Relaxed structures from a DFT study of SiH2Cl2 adsorbed on Ge(110), with one H on each top Ge atom

They can include metastable forms and reference structures, such as a clean host or a free molecule. Learned potentials proposed many of the starting structures, and made any amorphous part.

A slab (Cl2Ge60H26Si), relaxed in r2SCAN+rVV10 with the first 24 atoms held:
89
Lattice="11.9997 0 0 0 11.3135 0 0 0 31" pbc="T T F"
H 2 0.518 5
H 6 0.518 5
H 10 0.518 5
H 0 3.724 5
H 4 3.724 5
H 8 3.724 5
H 2 6.175 5
H 6 6.175 5
H 10 6.175 5
H 0 9.381 5
H 4 9.381 5
H 8 9.381 5
Ge 2 1.414 6.253
Ge 6 1.414 6.253
Ge 10 1.414 6.253
Ge 0 2.828 6.253
Ge 4 2.828 6.253
Ge 8 2.828 6.253
Ge 2 7.071 6.253
Ge 6 7.071 6.253
Ge 10 7.071 6.253
Ge 0 8.485 6.253
Ge 4 8.485 6.253
Ge 8 8.485 6.253
Ge 2 -0.001 8.233
Ge 0 4.243 8.234
Ge 4 4.243 8.232
Ge 8 4.245 8.229
Ge 2.001 5.656 8.234
Ge 6 5.657 8.233
Ge 10 5.657 8.233
Ge 0.001 9.9 8.232
Ge 4 9.9 8.233
Ge 8 9.9 8.234
Ge 6 11.312 8.234
Ge 10.001 11.311 8.232
Ge 2 1.412 10.226
Ge 6 1.412 10.227
Ge 10 1.411 10.224
Ge 0 2.828 10.226
Ge 4 2.827 10.223
Ge 8.001 2.826 10.214
Ge 2.001 7.072 10.226
Ge 6 7.071 10.225
Ge 10 7.072 10.226
Ge 0 8.486 10.225
Ge 4.001 8.488 10.227
Ge 7.999 8.488 10.228
Ge 6.002 0.005 12.228
Ge 10 0 12.219
Ge -0.001 4.242 12.219
Ge 4 4.245 12.213
Ge 8.002 4.239 12.201
Ge 1.999 5.656 12.218
Ge 6.002 5.654 12.216
Ge 9.999 5.656 12.217
Ge -0.001 9.898 12.22
Ge 4.003 9.9 12.224
Ge 8 9.898 12.226
Ge 2 11.31 12.22
Ge 1.999 1.429 14.19
Ge 6.002 1.442 14.202
Ge 10.002 1.427 14.192
Ge 0 2.814 14.193
Ge 3.995 2.818 14.185
Ge 8.008 2.818 14.175
Ge 2 7.085 14.191
Ge 6.002 7.077 14.194
Ge 9.999 7.079 14.194
Ge 4.003 8.464 14.193
Ge 8.001 8.464 14.199
Ge 11.998 8.466 14.191
H 2.005 0.536 15.445
H 10 0.525 15.44
H 0 3.71 15.447
H 3.978 3.725 15.432
H 8.029 3.763 15.389
H 2 6.187 15.444
H 5.999 6.174 15.444
H 10.002 6.179 15.444
H 4.005 9.359 15.448
H 11.998 9.363 15.444
H 6.002 0.55 15.458
H 7.999 9.36 15.453
H 5.949 3.408 17.04
Cl 8.154 1.768 17.891
Si 6.935 3.389 18.136
Cl 8.028 5.113 18.071
H 6.304 3.292 19.464

A slab (Cl2Ge60H26Si), relaxed in r2SCAN+rVV10 with the first 24 atoms held:
89
Lattice="11.9997 0 0 0 11.3135 0 0 0 31" pbc="T T F"
H 2 0.518 5
H 6 0.518 5
H 10 0.518 5
H 0 3.724 5
H 4 3.724 5
H 8 3.724 5
H 2 6.175 5
H 6 6.175 5
H 10 6.175 5
H 0 9.381 5
H 4 9.381 5
H 8 9.381 5
Ge 2 1.414 6.253
Ge 6 1.414 6.253
Ge 10 1.414 6.253
Ge 0 2.828 6.253
Ge 4 2.828 6.253
Ge 8 2.828 6.253
Ge 2 7.071 6.253
Ge 6 7.071 6.253
Ge 10 7.071 6.253
Ge 0 8.485 6.253
Ge 4 8.485 6.253
Ge 8 8.485 6.253
Ge 0 4.242 8.233
Ge 4 4.242 8.233
Ge 8 4.243 8.234
Ge 2 5.654 8.227
Ge 6 5.656 8.234
Ge 10 5.656 8.234
Ge -0.001 9.901 8.234
Ge 4 9.901 8.234
Ge 8 9.9 8.233
Ge 2 11.312 8.234
Ge 6 11.312 8.232
Ge 9.999 11.312 8.232
Ge 2 1.41 10.23
Ge 6 1.41 10.226
Ge 9.999 1.41 10.226
Ge -0.001 2.825 10.223
Ge 4.001 2.825 10.223
Ge 8 2.827 10.226
Ge 2 7.074 10.211
Ge 6 7.072 10.226
Ge 10 7.072 10.225
Ge 0 8.489 10.228
Ge 4 8.489 10.228
Ge 8 8.487 10.226
Ge 2 0.002 12.232
Ge -0.001 4.245 12.21
Ge 4.001 4.245 12.21
Ge 8 4.243 12.218
Ge 2 5.655 12.192
Ge 6.001 5.658 12.218
Ge 9.999 5.658 12.218
Ge 0.001 9.895 12.231
Ge 3.998 9.895 12.231
Ge 8 9.898 12.222
Ge 5.999 11.31 12.221
Ge 10.001 11.31 12.221
Ge 2 1.444 14.201
Ge 5.999 1.431 14.189
Ge 10.001 1.432 14.189
Ge 4.005 2.824 14.187
Ge 8 2.814 14.191
Ge 11.995 2.824 14.188
Ge 2 7.073 14.163
Ge 6.002 7.079 14.197
Ge 9.997 7.079 14.196
Ge 0.001 8.456 14.201
Ge 3.998 8.456 14.201
Ge 8 8.466 14.193
H 5.993 0.539 15.445
H 10.006 0.539 15.445
H 4.025 3.731 15.434
H 8 3.71 15.445
H 11.976 3.731 15.435
H 1.998 6.126 15.374
H 6.01 6.176 15.445
H 9.989 6.176 15.444
H 8 9.364 15.446
H 2 0.553 15.458
H 0.016 9.347 15.458
H 3.984 9.347 15.458
H 2.008 4.201 17.024
Cl 0.311 6.339 17.934
Cl 3.665 6.373 17.935
Si 2 5.202 18.105
H 2.005 4.589 19.445

A slab (Cl2Ge60H26Si), relaxed in r2SCAN+rVV10 with the first 24 atoms held:
89
Lattice="11.9997 0 0 0 11.3135 0 0 0 31" pbc="T T F"
H 2 0.518 5
H 6 0.518 5
H 10 0.518 5
H 0 3.724 5
H 4 3.724 5
H 8 3.724 5
H 2 6.175 5
H 6 6.175 5
H 10 6.175 5
H 0 9.381 5
H 4 9.381 5
H 8 9.381 5
Ge 2 1.414 6.253
Ge 6 1.414 6.253
Ge 10 1.414 6.253
Ge 0 2.828 6.253
Ge 4 2.828 6.253
Ge 8 2.828 6.253
Ge 2 7.071 6.253
Ge 6 7.071 6.253
Ge 10 7.071 6.253
Ge 0 8.485 6.253
Ge 4 8.485 6.253
Ge 8 8.485 6.253
Ge 0 4.245 8.228
Ge 4 4.243 8.234
Ge 8 4.243 8.232
Ge 2 5.657 8.233
Ge 6 5.656 8.234
Ge 9.999 5.657 8.233
Ge 0 9.9 8.234
Ge 4 9.9 8.232
Ge 8 9.9 8.233
Ge 2 11.311 8.232
Ge 6 11.312 8.233
Ge 9.999 11.312 8.234
Ge 1.999 1.411 10.224
Ge 5.999 1.412 10.226
Ge 10 1.411 10.227
Ge 0 2.826 10.213
Ge 3.999 2.828 10.226
Ge 8 2.827 10.223
Ge 2 7.072 10.225
Ge 6 7.072 10.226
Ge 9.999 7.072 10.225
Ge -0.001 8.488 10.229
Ge 4 8.487 10.225
Ge 8.001 8.488 10.227
Ge 1.999 0 12.22
Ge 10.002 0.005 12.229
Ge 0 4.24 12.199
Ge 3.998 4.242 12.219
Ge 7.999 4.244 12.213
Ge 1.999 5.656 12.216
Ge 5.998 5.656 12.218
Ge 10.001 5.654 12.216
Ge -0.001 9.898 12.228
Ge 3.998 9.899 12.219
Ge 8.002 9.901 12.223
Ge 5.999 11.311 12.22
Ge 2.001 1.429 14.193
Ge 5.997 1.43 14.19
Ge 10 1.442 14.202
Ge 0.006 2.818 14.171
Ge 3.998 2.815 14.194
Ge 7.993 2.818 14.185
Ge 2 7.078 14.193
Ge 5.999 7.085 14.191
Ge 10 7.077 14.193
Ge 0 8.463 14.2
Ge 3.997 8.467 14.19
Ge 8.002 8.465 14.192
H 1.996 0.527 15.441
H 6.003 0.535 15.445
H 3.998 3.711 15.447
H 7.977 3.725 15.432
H 0.025 3.765 15.385
H 2.006 6.178 15.442
H 5.999 6.188 15.443
H 9.996 6.175 15.443
H 3.996 9.363 15.443
H 8.004 9.36 15.447
H 10.004 0.55 15.458
H -0.001 9.359 15.454
H 9.964 3.463 17.078
Cl 0.194 1.866 17.946
Cl 0.08 5.218 17.939
Si 10.986 3.504 18.139
H 10.402 3.486 19.491
